Ni<sub>8</sub>PtY<sub>3</sub> (Cm), Va<sub>Y</sub><sup>0</sup> defect (next to 12 Ni, 1 Pt and 3 Y), 36-atom supercell, referenced to the pure elements by PBEsol (remark: doubtful: it relaxed to a cell whose proportions differ from the given one's by over 8%) => formation enthalpy 2.90 eV
CuC<sub>4</sub>N<sub>2</sub>H<sub>4</sub>Cl<sub>2</sub> (C2/m), freestanding sheet, number of layers: 3 by LDA (remark: doubtful: the gap is so narrow that the bands may be crossed or inverted) => calculated energy gap 0.14 eV
Sr2Ti2As2OF2 (I4/mmm), (100) surface, 8.0 Å film by MS0 (remark: doubtful: it includes the strain energy of another functional's geometry) => surface energy 1.06 J m⁻²
CrB-type manganese monoboride, Zr<sub>Mn</sub> defect, 1 out of 12 by PBEsol => DOS within ~0.4 eV of E<sub>F</sub> 0.613 states/eV per atom, spin polarization P close to the Fermi level 16.41 %, net μ<sub>spin</sub> per cell 16.55 μB, maximum local spin moment 1.733 μB
Ge<sub>4</sub>Si<sub>7</sub>Sn (Cm), Al<sub>Ge</sub> defect (site 3 of 4), 1 out of 12 by r2SCAN (remark: doubtful) => substitutional energy 0.46 eV
ζ′-Au<sub>5</sub>Sn, Rh<sub>Sn</sub> defect, 1 out of 4 by HSE06 (remark: doubtful) => substitutional energy 0.94 eV
Ac<sub>2</sub>MnNiO<sub>6</sub> (C2/m), Va<sub>Ni</sub><sup>0</sup> defect, 40-atom supercell, referenced to the pure elements by HSE06 (remark: doubtful: it includes the strain energy of another functional's geometry) => formation enthalpy 5.96 eV
Ti3Ta2NbRu6 (P-3m1), Zr substituting for Ta, 1 in 8 by LDA (remark: doubtful: it includes the strain energy of another functional's geometry) => substitutional energy -0.57 eV
Mg<sub>2</sub>PtSn (P4/mmm) by MGGAC => DOS within ~0.4 eV of E<sub>F</sub> 0.330 states/eV per atom
(010) In<sub>2</sub>MnNiO<sub>6</sub> surface (P2<sub>1</sub>/c), 5.3 Å thick by vdW-DF2 => electron affinity χ 5.67 eV
stannite CZTS by HSE12s => calculated widest DOS gap near the Fermi level E<sub>F</sub> 1.543 eV, calculated energy of the lowest unoccupied state relative to the highest occupied state 1.543 eV
(001) BaHfSe<sub>3</sub> surface (Cmcm), 7.8 Å thick by PBEsol => IP 4.54 eV
Ir2NiCu2Al5 (Amm2), (010) surface, 6.3 Å film by r2SCAN+rVV10 => DOS within ~0.2 eV of E<sub>F</sub> 0.289 states/eV per atom
O<sub>8</sub>Sn<sub>5</sub>Zn<sub>3</sub> (P4mm) by rVV10 => calculated energy gap 1.32 eV
Cu<sub>2</sub>IrNiSc<sub>4</sub> (R-3m), Va<sub>Cu</sub><sup>0</sup> defect, 32-atom supercell, referenced to the pure elements by PBEsol => formation enthalpy 0.82 eV
BiO2 (C2/c), (110) surface, 10.7 Å film by PBEsol => work function 5.41 eV
CoNi<sub>3</sub>TaZr (R3m) by LDA (remark: doubtful: it includes the strain energy of another functional's geometry) => ΔE<sub>mix</sub> vs. F-43m ZrTaCo<sub>4</sub> and F-43m ZrTaNi<sub>4</sub> -4.706 meV atom⁻¹
(100) AlCo<sub>2</sub>Zr<sub>2</sub> surface (P4/mbm), 13.7 Å thick by LDA => work function 3.79 eV
(100) CaMgP surface (I4/mmm), 8.2 Å thick by LDA => IP 3.36 eV
NbS<sub>5</sub>Te<sub>3</sub>W<sub>3</sub> (P3m1), Sb<sub>Te</sub> defect (site 1 of 3), 1 out of 12 by r2SCAN (remark: doubtful: it includes the strain energy of another functional's geometry) => substitutional energy 1.07 eV
Ga<sub>3</sub>La<sub>2</sub>NiPt<sub>4</sub> (C222) by r2SCAN => length of lattice vector a 5.894 Å, b 5.910 Å, lattice parameter c 10.86 Å
Ge<sub>2</sub>Pt<sub>2</sub>Y (Cmme), Pb<sub>Ge</sub> defect (4-fold site), 1 out of 12 by BEEF-vdW => DOS within ~0.4 eV of E<sub>F</sub> 0.505 states/eV per atom
cubic barium stannate (Pm-3m), Fe<sub>Sn</sub> defect, 1 out of 8 by r2SCAN => calculated widest DOS gap near the Fermi level E<sub>F</sub> 1.275 eV, calculated energy of the lowest unoccupied state relative to the highest occupied state 0.000 eV [lab value: undoped BaSnO3 (Pm-3m): band gap = 3.0 eV]
Ni5Ge (Cmme), (110) surface, 8.1 Å film by HSEsol => DOS within ~0.2 eV of E<sub>F</sub> 0.265 states/eV per atom, spin polarization P close to the Fermi level 1.09 %, maximum local spin moment 0.964 μB